Calculated properties

| crystal | space group | system | method | remark | ¹⁷O principal hyperfine coupling constant (smallest in magnitude) [MHz] | ¹⁷O principal hyperfine coupling constant (middle by magnitude) [MHz] | ¹⁷O A-tensor eigenvalue of largest magnitude [MHz] | core-polarisation term of the isotropic ¹⁷O HFCC [MHz] |
|---|---|---|---|---|---|---|---|---|
| quartz (silicon dioxide) | P3₂21 | arsenic substituting for silicon paired with boron substituting for silicon, charge +1, spin 1/2, about C1 symmetry, nucleus: O with 2 Si at 1.61 to 1.63 Å, 2.63 Å from the atom with the most spin | DFT-HSE06 | HSE06, which gave the structure, may spread the hole too far | -3.16 | -3.22 | -21.2 | 4.74 |
| sapphire (aluminum oxide) | - | silicon substituting for aluminum paired with an interstitial hydrogen atom, charge +1, spin 1/2, about C1 symmetry, nucleus: O with 1 Si at 1.84 Å, 3 Al at 1.91 to 2.01 Å and 1 H at 2.06 Å, 2.06 Å from the atom with the most spin | DFT-HSE06 | this charge is never the stable one | -34.8 | -34.9 | -58.1 | 5.44 |
| monoclinic hafnia | - | chromium substituting for hafnium, charge -2, spin 2, about C1 symmetry, nucleus: O with 2 Hf at 1.99 to 2.07 Å and 1 Cr at 2.00 Å, 2.0 Å from the atom with the most spin | DFT-HSE06 | - | 2.55 | 2.76 | 3.51 | -0.14 |